DFT results

| compound | symmetry | method | average electron effective mass [m_e] |
|---|---|---|---|
| AlSiAsS | P3m1 | r2SCAN+rVV10 | 0.56 |
| CsKRe₂O₈ | R3̄m | r²SCAN | 5.50 |
| C₈H₅ClN₄ | P1̄ | r2SCAN+rVV10 | 4.20 |
| Li₂MgI₂Br₂ | Cmmm | r2SCAN+rVV10 | 0.45 |